Simulation summary

1. pre-reaction complex of the gas-phase silylation RhCl3 + SiHCl3 → Rh(SiCl3)Cl2 + HCl, in the singlet electronic state: PW6B95-D3(BJ)//ωB97X-D3(BJ) (remark: not checked against measurements; a ground state's spin is unsure) ΔH(298 K) relative to separated reactants -56.6 kJ mol⁻¹
2. intermediate of the gas-phase reaction Ru(C2H5)Cp(CO)2 + C6H5OH → Ru(OC6H5)Cp(CO)2 + C2H6, singlet, whose only reacting bonds are the old Ru-C and the new H-C, off the path; second reactant: a molecular model of a phenolic hydroxyl; surface modeled: an oxidised carbon mask, or a resist: r²SCAN-D4//ωB97X-D3(BJ) (remark: not checked against measurements) ΔH(298 K) relative to separated reactants 152.4 kJ mol⁻¹
3. prereaction complex for gas-phase formation of HfCl$_{2}$F$_{2}$ and HCl from HfCl$_{3}$F and HF by protonolysis, multiplicity: singlet: PBE0-D3(BJ)//ωB97X-D3(BJ) (remark: not checked against measurements) ΔH(298 K) relative to separated reactants -27.7 kJ mol⁻¹
4. an intermediate of the gas-phase insertion B(CH3)3 + GeH2 → CH3B(CH3)GeH2CH3, singlet, with both the old and the new bonds: PW6B95-D3(BJ)//ωB97X-D3(BJ) (remark: not checked against measurements) ΔH(298 K) relative to separated reactants -57.8 kJ mol⁻¹
5. product complex of the gas-phase ligand exchange Ni(dmap)2 + AlH3 → NiH(dmap) + AlH2(dmap), singlet; dmap: 1-dimethylamino-2-propoxide: PW6B95-D3(BJ)//ωB97X-D3(BJ) (remark: not checked against measurements; spin-contaminated) ΔH(298 K) relative to separated reactants -288.4 kJ mol⁻¹
6. post-reaction complex of the ligand exchange GaF$_{3}$ + Ga(CH$_{3}$)$_{3}$ → Ga(CH$_{3}$)F$_{2}$ + Ga(CH$_{3}$)$_{2}$F in the gas phase, multiplicity: singlet: r²SCAN-D4//ωB97X-D3(BJ) (remark: not checked against measurements) ΔH(298 K) relative to separated reactants -254.0 kJ mol⁻¹
7. gas-phase intermediate of the ligand exchange VCl$_{4}$ + Al(N(CH$_{3}$)$_{2}$)3 → V(N(CH$_{3}$)$_{2}$)Cl$_{3}$ + Al(N(CH$_{3}$)$_{2}$)2Cl, doublet, with both the old and the new bonds, off the path: PW6B95-D3(BJ)//ωB97X-D3(BJ) (remark: not checked against measurements) ΔH(298 K) relative to separated reactants -142.6 kJ mol⁻¹
8. gas-phase HfI$_{4}$ + SiHCl$_{3}$ silylation product complex before separation into Hf(SiCl$_{3}$)I$_{3}$ and HI, multiplicity: singlet: PBE0-D3(BJ)//ωB97X-D3(BJ) (remark: not checked against measurements) ΔH(298 K) relative to separated reactants 141.2 kJ mol⁻¹
9. the product complex of the gas-phase abstraction InF3 + GeH3 → InF2 + GeH3F, doublet: ωB97M-V//ωB97X-D3(BJ) (remark: not checked against measurements) ΔH(298 K) relative to separated reactants -167.3 kJ mol⁻¹
10. reactant complex of the gas-phase protolysis SiH(N(CH3)2)3 + HCOOH → SiH(N(CH3)2)2(OCHO) + HN(CH3)2, multiplicity: singlet: r²SCAN-D4//ωB97X-D3(BJ) (remark: not checked against measurements) ΔH(298 K) relative to separated reactants -45.0 kJ mol⁻¹
11. post-reaction complex of the ligand exchange NiCl$_{2}$ + Zn(C$_{2}$H$_{5}$)$_{2}$ → Ni(C$_{2}$H$_{5}$)Cl + Zn(C$_{2}$H$_{5}$)Cl in the gas phase, total spin 1: PBE0-D3(BJ)//ωB97X-D3(BJ) (remark: not checked against measurements) ΔH(298 K) relative to separated reactants -139.3 kJ mol⁻¹
12. entrance-channel complex of the gas-phase MoO$_{2}$(CH$_{3}$)Cl + Al(CH$_{3}$)$_{3}$ → MoO$_{2}$(CH$_{3}$)$_{2}$ + Al(CH$_{3}$)$_{2}$Cl exchange reaction, multiplicity: singlet: r²SCAN-D4//ωB97X-D3(BJ) (remark: not checked against measurements) ΔH(298 K) relative to separated reactants -80.3 kJ mol⁻¹
13. gas-phase Co(CH$_{2}$CHCH$_{2}$)(CO)$_{3}$ + SiHCl$_{3}$ silylation product complex before separation into Co(SiCl$_{3}$)(CO)$_{3}$ and CH$_{3}$CHCH$_{2}$, multiplicity: singlet: ωB97M-V//ωB97X-D3(BJ) (remark: not checked against measurements) ΔH(298 K) relative to separated reactants -87.9 kJ mol⁻¹
14. product complex of the gas-phase protolysis Ni(CH2CHCH2)Cp + HBr → Ni(CH2CHCH2)Br + CpH, multiplicity: singlet: ωB97M-V//ωB97X-D3(BJ) (remark: not checked against measurements) ΔH(298 K) relative to separated reactants -55.8 kJ mol⁻¹
15. complex of Ta(CH$_{3}$O)$_{5}$ with atomic hydrogen that precedes the gas-phase abstraction yielding Ta(CH$_{3}$O)$_{4}$(HCHO) and H$_{2}$, doublet state: ωB97M-V//ωB97X-D3(BJ) (remark: not checked against measurements) ΔH(298 K) relative to separated reactants 0.5 kJ mol⁻¹
16. entrance-channel complex of the gas-phase Ni(CH$_{2}$CHCH$_{2}$)$_{2}$ + Ga(CH$_{3}$)$_{3}$ → Ni(CH$_{2}$CHCH$_{2}$)(CH$_{3}$) + Ga(CH$_{2}$CHCH$_{2}$)(CH$_{3}$)$_{2}$ exchange reaction, multiplicity: singlet: PW6B95-D3(BJ)//ωB97X-D3(BJ) (remark: not checked against measurements) ΔH(298 K) relative to separated reactants -22.4 kJ mol⁻¹
17. reactant complex of the gas-phase oxidative addition Pt(acac)2 + N2H4 → Pt(acac)2(NH2)2, singlet; acac: acetylacetonate: ωB97M-V//ωB97X-D3(BJ) (remark: not checked against measurements) ΔH(298 K) relative to separated reactants -27.9 kJ mol⁻¹
18. the product complex of the gas-phase ligand exchange Mo((CH3)3CN)2Cl2 + Al(CH3)3 → Mo((CH3)3CN)2(CH3)Cl + Al(CH3)2Cl, singlet: ωB97M-V//ωB97X-D3(BJ) (remark: not checked against measurements) ΔH(298 K) relative to separated reactants -153.0 kJ mol⁻¹
19. the reactant complex of the gas-phase protolysis Al(CH3)(NH2)2 + NH3 → Al(NH2)3 + CH4, singlet: r²SCAN-D4//ωB97X-D3(BJ) (remark: not checked against measurements) ΔH(298 K) relative to separated reactants -78.7 kJ mol⁻¹
20. an intermediate of the gas-phase reaction Hf(CH3O)3Cp + SiH(OSiH3)3 → HfH(CH3O)2Cp + Si(OCH3)(OSiH3)3, singlet, with both the old and the new bonds; second reactant: a molecular model of a hydride; surface modeled: silica: ωB97M-V//ωB97X-D3(BJ) (remark: not checked against measurements) ΔH(298 K) relative to separated reactants -19.6 kJ mol⁻¹
21. prereaction complex for gas-phase formation of MoO$_{2}$(CH$_{3}$O)$_{2}$ and HCl from MoO$_{2}$(CH$_{3}$O)Cl and CH$_{3}$OH by protonolysis, multiplicity: singlet: PBE0-D3(BJ)//ωB97X-D3(BJ) (remark: not checked against measurements) ΔH(298 K) relative to separated reactants -40.9 kJ mol⁻¹
22. the reactant complex of the gas-phase abstraction W((CH3)3CN)2(N(CH3)2)2 + CH3 → W(CH3C(CH2)(CH3)N)((CH3)3CN)(N(CH3)2)2 + CH4, doublet: ωB97M-V//ωB97X-D3(BJ) (remark: not checked against measurements) ΔH(298 K) relative to separated reactants -9.6 kJ mol⁻¹
23. the reactant complex of the gas-phase ligand exchange HfF4 + SiH(CH3)3 → HfHF3 + SiF(CH3)3, singlet: PW6B95-D3(BJ)//ωB97X-D3(BJ) (remark: not checked against measurements) ΔH(298 K) relative to separated reactants -34.3 kJ mol⁻¹
24. the reactant complex of the gas-phase abstraction Al(C2H5)3 + H → Al(CH3CH)(C2H5)2 + H2, doublet: PW6B95-D3(BJ)//ωB97X-D3(BJ) (remark: not checked against measurements) ΔH(298 K) relative to separated reactants -80.6 kJ mol⁻¹
25. the reactant complex of the gas-phase protolysis Mo((CH3)3CN)2(N(CH3)2)2 + H2O2 → Mo((CH3)3CN)2(N(CH3)2)(OOH) + HN(CH3)2, singlet: r²SCAN-D4//ωB97X-D3(BJ) (remark: not checked against measurements) ΔH(298 K) relative to separated reactants -34.8 kJ mol⁻¹
26. product complex of the gas-phase reaction CoCp2 + Si(NH2)4 → Co(NH2)Cp + Si(NH2)3(cyclo[CHCHCHCHCH]), doublet; second reactant: a molecular model of an amino group; surface modeled: silicon nitride: PBE0-D3(BJ)//ωB97X-D3(BJ) (remark: not checked against measurements) ΔH(298 K) relative to separated reactants 85.0 kJ mol⁻¹
27. pre-reaction complex for the gas-phase abstraction reaction PtCl2(CO)2 + GeH3 → PtCl(CO)2 + GeH3Cl, in the doublet electronic state: PW6B95-D3(BJ)//ωB97X-D3(BJ) (remark: not checked against measurements; strong spin-orbit coupling is left out) ΔH(298 K) relative to separated reactants -41.2 kJ mol⁻¹
28. intermediate of the gas-phase ligand exchange Rh(C2H4)2(acac) + SiH3N(CH3)2 → Rh(N(CH3)2)(C2H4)2 + SiH3OC(CH3)(CHC(CH3)(O)), singlet, with both the old and the new bonds; acac: acetylacetonate: PBE0-D3(BJ)//ωB97X-D3(BJ) (remark: not checked against measurements) ΔH(298 K) relative to separated reactants 32.0 kJ mol⁻¹
29. complex of CoH(PF$_{3}$)$_{4}$ with atomic hydrogen that precedes the gas-phase abstraction yielding Co(PF$_{3}$)$_{4}$ and H$_{2}$, doublet state: r²SCAN-D4//ωB97X-D3(BJ) (ωB97X-V for some structures) (remark: not checked against measurements) ΔH(298 K) relative to separated reactants -59.4 kJ mol⁻¹
30. intermediate of the gas-phase oxidative addition NbCp(CO)3 + CH4 → NbH(CH3)Cp(CO)3, off-path singlet with both the original and the newly formed bonds: PBE0-D3(BJ)//ωB97X-D3(BJ) (remark: not checked against measurements) ΔH(298 K) relative to separated reactants -38.5 kJ mol⁻¹
31. the product complex of the gas-phase ligand exchange MoCl4 + GeH4 → MoHCl3 + GeH3Cl, triplet: ωB97M-V//ωB97X-D3(BJ) (remark: not checked against measurements) ΔH(298 K) relative to separated reactants 12.7 kJ mol⁻¹
32. the reactant complex of the gas-phase addition MoO2(acac)2 + SiH2Cl2 → MoO(SiH2ClO)(acac)2Cl, singlet; acac: acetylacetonate: PBE0-D3(BJ)//ωB97X-D3(BJ) (remark: not checked against measurements) ΔH(298 K) relative to separated reactants -27.7 kJ mol⁻¹